Calculated properties

Within DFT-PBEsol, rock-salt indium nitride (+2.4% equibiaxial strain in (001), other strain components zero) (remark: doubtful) is found to have a density of states N(E) averaged over approximately E_F ± 0.2 eV of 0.024 states/eV per atom.
Within DFT (r2SCAN), W2Nb2C3 (tungsten niobium carbide) in No. 139 is found to have a density of states N(E) averaged over approximately E_F ± 0.2 eV of 0.471 states/eV per atom.
WSnSe4 (tungsten tin selenide) in No. 156 was studied in rev-vdW-DF2, where its density of states N(E) averaged over approximately E_F ± 0.2 eV equals 0.294 states/eV per atom.
intermetallic LuVCd in No. 107 was studied in DFT-PBEsol (remark: not the ground state), where its density of states N(E) averaged over approximately E_F ± 0.2 eV equals 1.004 states/eV per atom, its mean Fermi velocity ⟨v_F⟩ equals 2.059 10⁵ m/s, its spin polarization near E_F equals 22.94 % and its largest single-site spin moment (m_max) equals 2.456 μB.
intermetallic CoPtCuNi in No. 99 was studied in WC, where its density of states N(E) averaged over approximately E_F ± 0.2 eV equals 1.015 states/eV per atom, its mean Fermi velocity ⟨v_F⟩ equals 2.985 10⁵ m/s, its spin polarization near E_F equals -55.32 % and its largest single-site spin moment (m_max) equals 1.775 μB.
Within SCAN, PbSb2Si in No. 160 (in the unit cell of PbSiBi2) is found to have a density of states N(E) averaged over approximately E_F ± 0.2 eV of 0.475 states/eV per atom.
Within DFT-PBEsol, intermetallic HfTa in No. 8 is found to have a density of states N(E) averaged over approximately E_F ± 0.2 eV of 1.427 states/eV per atom.
Within DFT-PBEsol, MoCrSi2 (molybdenum chromium silicide) in No. 4 (under biaxial strain of -0.8% in the (001) plane) is found to have a density of states N(E) averaged over approximately E_F ± 0.2 eV of 0.887 states/eV per atom, a spin polarization near E_F of 3.21 %, a total energy per atom referenced to zero strain of 2.315 meV/atom and an average in-plane stress (tensile positive) of -3.424 GPa.
BaTi2HfO6 (barium titanium hafnium oxide) in No. 123 was studied in optB88-vdW, where its density of states N(E) averaged over approximately E_F ± 0.2 eV equals 0.463 states/eV per atom.
Within DFT-PBE, a sheet of S5TeTi3 (remark: doubtful) is found to have a density of states N(E) averaged over approximately E_F ± 0.2 eV of 0.206 states/eV per atom.
Within DFT-PBE, VMoN2 (vanadium molybdenum nitride) in No. 187 (under biaxial strain of -0.5% in the (0001) plane) is found to have a density of states N(E) averaged over approximately E_F ± 0.2 eV of 0.513 states/eV per atom.
AgAuSb2 in No. 65 was studied in DFT (r2SCAN), where its density of states N(E) averaged over approximately E_F ± 0.2 eV equals 0.366 states/eV per atom and its mean Fermi velocity ⟨v_F⟩ equals 12.96 10⁵ m/s.
Within DFT (LDA), TaAlW5Mo in R3m is found to have a density of states N(E) averaged over approximately E_F ± 0.2 eV of 0.646 states/eV per atom.
Within DFT (LDA), L12 Cu3Ag in Pm-3m (-1% biaxial strain in the (001) plane) is found to have a density of states N(E) averaged over approximately E_F ± 0.2 eV of 0.278 states/eV per atom.
MoReS2Se2 in No. 187 was studied in PBE+D3(BJ), where its density of states N(E) averaged over approximately E_F ± 0.2 eV equals 0.457 states/eV per atom, its spin polarization near E_F equals 12.15 % and its largest single-site spin moment (m_max) equals 0.377 μB.
ZrTi2PdSi4 (zirconium titanium palladium silicide) in No. 6 (+1.5% equibiaxial strain in (010), other strain components zero) was studied in DFT-PBEsol, where its density of states N(E) averaged over approximately E_F ± 0.2 eV equals 0.664 states/eV per atom, its total energy per atom referenced to zero strain equals 6.729 meV/atom and its average in-plane stress (tensile positive) equals 4.524 GPa.
Within DFT-PBE, As3Ge5 in No. 123 (P4/mmm ordering, 58% unlike pairs) (remark: doubtful) is found to have a density of states N(E) averaged over approximately E_F ± 0.2 eV of 0.503 states/eV per atom and an energy relative to the Pm-3m ordering of 8.609 meV/atom.
Ga5GePb2 in No. 156 was studied in MS2, where its density of states N(E) averaged over approximately E_F ± 0.2 eV equals 0.417 states/eV per atom.
Within DFT (r2SCAN), Hf3NiSi4 (hafnium nickel silicide) in No. 6 is found to have a density of states N(E) averaged over approximately E_F ± 0.2 eV of 0.441 states/eV per atom.
Within PW91, intermetallic MoPt in No. 187 is found to have a density of states N(E) averaged over approximately E_F ± 0.2 eV of 0.797 states/eV per atom and a mean Fermi velocity ⟨v_F⟩ of 5.469 10⁵ m/s.
Within DFT-PBE, NbP in P-6m2 is found to have a density of states N(E) averaged over approximately E_F ± 0.2 eV of 0.263 states/eV per atom, a mean Fermi velocity ⟨v_F⟩ of 3.077 10⁵ m/s, a Drude ħω_p (rms average over x, y and z) of 2.146 eV, a Drude plasma energy ħω_p along the c axis of 2.589 eV, a direction-averaged ρλ of 43.05 10⁻¹⁶ Ω m² and an in-plane ρ_0 × λ (⊥ c) of 50.92 10⁻¹⁶ Ω m².
Within WC, intermetallic MnNiAl in No. 194 is found to have a density of states N(E) averaged over approximately E_F ± 0.2 eV of 0.664 states/eV per atom, a spin polarization near E_F of -39.54 % and a largest single-site spin moment (m_max) of 2.837 μB.
intermetallic Ag4Bi in No. 68 (pressure: 1.5 GPa) was studied in DFT-PBE, where its density of states N(E) averaged over approximately E_F ± 0.2 eV equals 0.321 states/eV per atom.
rutile niobium dioxide in No. 136 was studied in PW91, where its density of states N(E) averaged over approximately E_F ± 0.2 eV equals 0.506 states/eV per atom.
Within AM05, RuNiGe2 (ruthenium nickel germanide) in No. 4 (under biaxial strain of +1.5% in the (010) plane) (remark: doubtful) is found to have a density of states N(E) averaged over approximately E_F ± 0.2 eV of 0.225 states/eV per atom.
ordered PtSe1.5Te0.5 in No. 156 (-2.4% equibiaxial strain in (0001), other strain components zero) was studied in DFT (LDA), where its density of states N(E) averaged over approximately E_F ± 0.2 eV equals 0.534 states/eV per atom.
Within r2SCAN+rVV10, C3Ge2PbSi4 in No. 160 (pressure: 6 GPa) is found to have a density of states N(E) averaged over approximately E_F ± 0.2 eV of 0.152 states/eV per atom.
Within DFT-PBE, intermetallic TiMoAl4 in No. 38 is found to have a density of states N(E) averaged over approximately E_F ± 0.2 eV of 0.470 states/eV per atom.
Within DFT (LDA), intermetallic TaCo2 in No. 227 is found to have a density of states N(E) averaged over approximately E_F ± 0.2 eV of 1.489 states/eV per atom.
BaCaNb2O6 in P4/mmm was studied in LAK (remark: doubtful), where its density of states N(E) averaged over approximately E_F ± 0.2 eV equals 0.257 states/eV per atom.
Ag3GeLa3Si2 in No. 174 (under biaxial strain of -1% in the (0001) plane) was studied in DFT-PBE (remark: doubtful), where its density of states N(E) averaged over approximately E_F ± 0.2 eV equals 0.180 states/eV per atom.
HfRhGe (hafnium rhodium germanide) in No. 189 was studied in DFT (LDA), where its density of states N(E) averaged over approximately E_F ± 0.2 eV equals 0.664 states/eV per atom.